First-principles data

| Formula | Case | Method | Remark | Result |
|---|---|---|---|---|
| MoHCp(CO)2 adsorbed on Mo(110) | - | rev-vdW-DF2 | some starts fell apart, so it may be short-lived | longest carbon-oxygen bond length in the adsorbate 1.37 Å; Mo–H bond length in the adsorbate 1.91 Å |
| Zn(C2H5)(acac) adsorbed on Ir(111) | acac: acetylacetonate | rev-vdW-DF2 | - | longest carbon-oxygen bond length in the adsorbate 1.41 Å |
| Ru(tmm)(CO)3 adsorbed on Ru(0001) precovered with 1.9 tmm per nm² | 1.59 nm² cell, tmm: trimethylenemethane | rev-vdW-DF2 | - | longest carbon-oxygen bond length in the adsorbate 1.27 Å |
| Co(acac) adsorbed on Co/Si-terminated CoSi(100) | acac: acetylacetonate | rev-vdW-DF2 | - | longest carbon-oxygen bond length in the adsorbate 1.40 Å |